Calculated properties

Crystal  Symmetry  System  Functional  Remark  Result
adsorbate-free monoclinic WO3(001)  -  reaction N2H4 → NHNH2* + H* (dissociative adsorption), surface supercell of 1.08 nm²  rev-vdW-DF2//r2SCAN+rVV10  not checked against measurements; a structure isn't fully relaxed; charge probably enters the slab's conduction band, so it's sensitive to the k-mesh and method; its electronic state is in doubt  reaction energy (from the separated reactants to the product, at the best site found) -0.78 eV
AlI3* dissociation to AlI2* and I* on the Al/Sc-terminated Al3Sc(111) surface at a preadsorbed Br coverage of 7.7 nm⁻²  -  A = 1.16 nm²  RPBE//rev-vdW-DF2  the reactant is unbound in this method, so this means little  activation barrier from the adsorbed reactant 1.56 eV
yttrium monosilicide  Cmcm, #63  complex formed by an O interstitial and an Y vacancy, in a hole beside the vacant site  RPBE  not checked against measurements; probably only metastable against splitting into two defects  formation energy relative to that of O's most stable site (extreme Y-rich limit, where a native defect costs no energy) 4.99 eV; formation energy relative to that of O's most stable site (extreme Si-rich limit, where a native defect costs no energy) 0.88 eV; formation energy relative to that of O's most stable site (chemical potentials midway between their two extremes) 2.49 eV
p(2×2)-O/Pt(111) (0.25 ML, fcc hollow)  -  surface Pt atom (bonded to O and 9 Pt, and to C of the adsorbate; 0.8 Å below the adsorbate-free surface's top heavy atom) beside the adsorbed product of the step RuCp2 → Ru(C5H5)* + C5H5*, adsorption density 0.94 nm⁻²  PBEsol ΔSCF on r2SCAN+rVV10 geometries  its lab check passed, but had no case like this; the program warned about the relaxation's electronic state; the product may have lower forms  core-level Pt 4f7/2 binding energy (from the Fermi level, calibrated to one measured line) 71.48 eV; core-level Pt 4f7/2 binding-energy shift (relative to the substrate's own line) 0.42 eV
amorphous HfO2 with 6.7 F per nm², with adsorbed AsH3  -  associative (non-dissociative) adsorption at 0.84 nm⁻²  r2SCAN+rVV10  one small patch, and a learned potential made the glass; the surface is metastable, as it has a lower form; a bond of the surface opens  shortest bond from adsorbate As to surface Hf 2.92 Å; largest change in As-H bond length on adsorption -0.018 Å
a-In–Ga–Zn–O with cation ratio In:Ga:Zn = 2:3:1  -  In atom (bonded to 5 O at 2.07 to 2.34 Å), defect-free quenched configuration #8  LAK on r2SCAN geometries  such values missed their lab check, which had only other elements; a learned potential made the glass  quadrupole coupling C_Q of ¹¹⁵In 297 MHz
the aqueous cleavage of the Si-C bond of SiF3-CH2Cl (a cluster model of a low-k film, as made or after a plasma) by HF2⁻  -  3 further explicit waters, etchant at 1 mol/L, associative path  DLPNO-CCSD(T)/CBS//B3LYP-D4 plus ωB97M-V/SMD solvation  this method missed its lab check; the change with temperature is unreliable  log10 of the Eyring rate per bond in s⁻¹ (80 °C, 1 mol/L of etchant) -1.1
PtAl  P213, #198  suspended (110)-oriented film, 3.1 nm in thickness,, 54 atomic layers, Al termination top and bottom, bulk-truncated d12 = 0.65 Å to the mixed Al/Pt layer, 300 K, I ∥ [001]  r2SCAN meta-GGA  not checked against measurements  ballistic conductance per width (Fermi level shifted by -0.2 eV) 11.0 G₀/nm; ballistic conductance per width (Fermi level shifted by -0.1 eV) 9.48 G₀/nm; ballistic conductance per width (Fermi level shifted by +0.1 eV) 9.42 G₀/nm; ballistic conductance per width (Fermi level shifted by +0.2 eV) 8.73 G₀/nm
lone Cl ad-atom on Ag(100)  -  -  RPBE  not checked against measurements  adsorption energy from the free atom (negative if bound) -2.786 eV
a-In–Ga–Zn–O with cation ratio In:Ga:Zn = 3:1:1  -  O atom (neighbours Zn at 1.93 Å (which has 4 O), In at 2.10 Å (5 O), In at 2.18 Å (6 O), In at 2.22 Å (6 O)), melt-quench model no. 5, without defects, 1 eV smearing, energy calibration from the experimental ZnO peak position  r2SCAN with a full core hole  not checked against measurements; a learned potential made the glass  peak cross-section of the O K-edge absorption (1st of 3 peaks) 1.11 Mb; peak cross-section of the O K-edge absorption (2nd of 3 peaks) 0.80 Mb; peak cross-section of the O K-edge absorption (3rd of 3 peaks) 0.78 Mb
4H-silicon carbide  P63mc, #186  complex formed by Sc on the Si site and a C vacancy, charge-state-specific ground-state geometry  DD-r2SCAN  not checked against measurements  transition level above valence band (+1/0) 1.61 eV; pressure coefficient of the transition level's height above the valence band (+1/0) 0 meV/GPa; pressure coefficient of the transition level's depth below the conduction band (+1/0) 3 meV/GPa
diamond-cubic germanium  Fd-3m, #227  complex formed by a substitutional N atom and a substitutional Sn atom, charge-state-specific ground-state geometry  HSE06 hybrid DFT  -  lowest principal value of the elastic dipole (positive if it expands the crystal) (charge -1, Fermi level at the valence band top) -10.9 eV; middle principal value of the elastic dipole (positive if it expands the crystal) (charge -1, Fermi level at the valence band top) -10.2 eV; highest principal value of the elastic dipole (positive if it expands the crystal) (charge -1, Fermi level at the valence band top) 7.6 eV
dicobalt silicide  Pnma, #62  O atoms randomly occupying interstitial sites, concentration of 12.0 per 100 lattice sites, magnetic moments initialized parallel  GGA-PBEsol  -  typical distance from O to the nearest O 3.68 Å; typical distance from O to the nearest Si 1.81 Å; typical distance from O to the nearest Co 2.02 Å; typical distance from Si to the nearest Si 3.00 Å; typical distance from Si to the nearest Co 2.23 Å; typical distance from Co to the nearest Co 2.46 Å
gaseous AsCl2(SMe)  -  name: dichloro(methanethiolato)arsine  G0W0@ωB97X-D3(BJ)//ωB97X-D3(BJ)  not checked against measurements  binding energy of occupied level 9 (counted from the highest, with levels of like energy grouped) 21.5 eV; binding energy of occupied level 10 (counted from the highest, with levels of like energy grouped) 24.7 eV; binding energy of occupied level 11 (counted from the highest, with levels of like energy grouped) 25.0 eV; binding energy of occupied level 12 (counted from the highest, with levels of like energy grouped) 26.2 eV
Pd2Al3  P-3m1  interstitial N next to a vacancy of Al, vacancy on the 2d Al site, in a hole beside the vacant site  GGA-PBEsol  not checked against measurements; a lower pair with a displaced host atom isn't counted; only metastable, as the same atoms are lower as a pair  formation energy relative to that of N's most stable site (extreme Pd-rich limit, where a native defect costs no energy) 2.20 eV; formation energy relative to that of N's most stable site (extreme Al-rich limit, where a native defect costs no energy) 3.38 eV; formation energy relative to that of N's most stable site (chemical potentials midway between their two extremes) 2.62 eV
the gas-phase dissociative electron attachment e⁻ + Ni(CO)3(NCMe) → Ni(CO)2(NCMe)⁻ + CO  -  NCMe: acetonitrile  PBE0-D3(BJ)//ωB97X-D3(BJ)  not checked against measurements; the double hybrid and the other functionals disagree  thermochemical threshold energy at 0 K 0.56 eV
adsorbate-free W (110) facet  -  Ta atom (bonded to 5 Cl, and to 3 W of the surface) of intact adsorbed TaCl5, adsorption density 0.88 nm⁻²  r2SCAN on r2SCAN+rVV10 geometries  partly dissociated, with a bond stretched by over 18%; at best metastable, as a reacted form is lower  Bader charge of Ta (ground state) 1.72 e; Bader charge of Ta (with the core hole, counting its charge) 1.20 e; adsorbate's gain of Bader electrons with the core hole (which overstates the charge transfer) 1.29
a-In–Ga–Zn–O with cation ratio In:Ga:Zn = 4:1:1  -  O atom (bonded to 3 In and 1 Zn; 3.79 Å from the defect) at interstitial H (charge +1; as a hydroxyl; nearest metals Zn at 2.4 Å, Zn at 2.5 Å, In at 2.6 Å, Ga at 2.6 Å and Ga at 2.8 Å)  r2SCAN meta-GGA  such values missed their lab check; a learned potential made the glass  quadrupole coupling C_Q of ¹⁷O 3.06 MHz; field-gradient asymmetry η 0.60
bimolecular gas-phase exchange AlF3 + Ga(CH3)3 → Al(CH3)F2 + Ga(CH3)2F  -  -  ωB97X-D3(BJ)  -  Al-C distance (new bond in the first product) 1.92 Å; Al-C Mayer bond order (new bond in the first product) 1.13; Hirshfeld charge on the Al in the first product 0.73 e; Ga-F distance (new bond in the second product) 1.78 Å; Ga-F Mayer bond order (new bond in the second product) 0.93; Hirshfeld charge on the Ga in the second product 0.59 e
first intermediate in the aqueous cleavage of the Si-Si bond of SiH2F-SiH3 (a cluster model of silicon) by water (helped by NH3)  -  3 further explicit waters, etchant at 1 mol/L, associative path; at this point: adduct  B3LYP-D4/C-PCM  -  Si-Si distance (bond to the leaving group) 2.360 Å; Si-O distance (new bond) 1.815 Å; angle between the new bond and the bond to the leaving group 93 degrees
adsorbate-free Co (0001) facet  -  surface Co atom (bonded to 9 Co, and to W of the adsorbate; 0.1 Å below the adsorbate-free surface's top heavy atom) beside reacted WOCl4 (split into Cl3OW (on Co) and Cl (on Co)), adsorption density 1.19 nm⁻²  PBEsol ΔSCF on r2SCAN+rVV10 geometries  its lab check passed, but had no case like this; its calibration, in a metal, may not carry over; other products may be lower; about the mean of a spin-split line  core-level Co 2p3/2 binding energy (from the Fermi level, calibrated to one measured line) 778.51 eV
a-GaZnO (Ga:Zn = 5:1)  -  O atom (bonded to 2 Ga and 1 Zn at 1.81 to 1.93 Å), defect-free quenched configuration #8  r2SCAN with semicore states  such values missed their lab check; a learned potential made the glass  quadrupole coupling C_Q of ¹⁷O 5.68 MHz
zirconium disilicide  Cmcm, #63  suspended (110)-oriented film, 0.48 nm in thickness,, 8 atomic layers, symmetric Si termination, as-cut d12 = 0.37 Å to the subsurface Si layer, T = 300 K, I ∥ [1-10]  PBEsol on rescaled r2SCAN geometries  not checked against measurements; partly reconstructed from the ideal cut  ballistic conductance per width (Fermi level shifted by -0.2 eV) 1.67 G₀/nm; ballistic conductance per width (Fermi level shifted by -0.1 eV) 1.66 G₀/nm; ballistic conductance per width (Fermi level shifted by +0.1 eV) 2.24 G₀/nm; ballistic conductance per width (Fermi level shifted by +0.2 eV) 2.32 G₀/nm
monoclinic zirconia  P21/c, #14  La on the Zr site, charge +2, spin 3/2, about C1 symmetry, nucleus: Zr with 7 O at 2.01 to 2.35 Å, 7.51 Å from the atom with the most spin  DD-PBE0 on HSE06 geometries  a lower, rearranged state exists; the isotropic part is numerically unsure by about 3 MHz; the isotropic part lacks core polarization  isotropic ⁹¹Zr hyperfine coupling a 4.54 MHz